According to optB88-vdW, B4LaLuRh6 [P6/mmm, no. 191] (remark: doubtful: it includes the strain energy of another functional's geometry) has a heat of formation of -0.66 eV/atom.
At the optB86b-vdW level, L12 Au3Ag [Pm-3m] (remark: doubtful: it includes the strain energy of another functional's geometry) shows a heat of formation of -0.05 eV/atom.
According to PBE+D3, ordered K$_{0.5}$Rb$_{1.5}$SeBr$_{3}$Cl$_{3}$ [R3m] (remark: doubtful: it includes the strain energy of another functional's geometry) has a heat of formation of -1.50 eV/atom.
According to PET-OMat-S (machine-learned potential), Mg3Al3Cd [Cm] has a heat of formation of 0.02 eV/atom.
According to SevenNet-0 (machine-learned potential), NaLiH4O2Cl2 [Cmcm] has a heat of formation of -1.40 eV/atom.
According to optB86b-vdW, pyrite-type PdSe$_{2}$ (remark: doubtful: it includes the strain energy of another functional's geometry) has a heat of formation of -0.26 eV/atom.
At the PBEsol level, Si5C2Ge3 [I-4m2] shows a heat of formation of 0.24 eV/atom.
At the PBE level, ordered Ba$_{3}$Si$_{0.5}$Ge$_{0.5}$I$_{2}$ [Fdd2] shows a heat of formation of -1.25 eV/atom.
According to r²SCAN, InGaZnO$_{4}$ [R3m] has a heat of formation of -1.88 eV/atom.
At the PBE level, chalcopyrite CdGeAs$_{2}$ shows a heat of formation of -0.09 eV/atom. Experimentally, it has a formation enthalpy of -64.8 kJ/mol.
According to MACE-MPA-0 (machine-learned potential), Fe$_{3}$Pt$_{3}$Sb$_{2}$As [P$\bar{6}$] (remark: doubtful: it relaxed to a cell whose proportions differ from the given one's by over 8%) has a heat of formation of 0.06 eV/atom.
At the PBE level, ordered Ge$_{0.5}$Sn$_{0.5}$O$_{2}$ [C2] shows a heat of formation of -1.28 eV/atom.